At the rVV10 level, Sb2O3 (P21/c) (-2.4% biaxial strain parallel to (010)) shows a longest distance from O to its first shell of neighbours of 2.467 Å and a strain normal to the (010) plane of 3.676 %.